Simulation summary

rev-vdW-DF2 gives Sb7(AsF6)F34 in P-1 a V/N of 14.7 Å³/atom.
DFT (r2SCAN) predicts that the (110) surface of Ba16PrAg8Sc7O32 in I4/mmm (remark: may be polar) has a surface energy σ of 1.21 J m⁻².
DFT (r2SCAN) gives the (20-23) surface of TiP-type HfP in P63/mmc a surface energy σ of 1.74 J m⁻².
DFT (r2SCAN) predicts that Ba4Cu40P16O in P1 (spin-restricted) has a ΔE_f of -0.30 eV atom⁻¹.
r2SCAN+rVV10 gives a Bi4MgTe7(10-12) slab in P-3m1 a surface energy σ of 0.47 J m⁻².
DFT (r2SCAN) gives Ca2Au9Zn3 in C222 a crystal density of 13.07 g cm⁻³, a formation energy ΔE_cp relative to the most competing phases of 7 meV per atom, an E_coh of 3.29 eV atom⁻¹ and a DOS at the Fermi level of 0.27 per eV per atom.
r2SCAN+rVV10 gives Cd2Ge2Sb3P in C2 a rigidity modulus of 26 GPa and an elastic modulus (E) of 67 GPa.
Experimentally, VN (Fm-3m) has a work function of 2.75 eV (thermionic emission). DFT (r2SCAN) gives the (11-21) surface of WC-type VN in P-6m2 a work function Φ of 3.27 eV.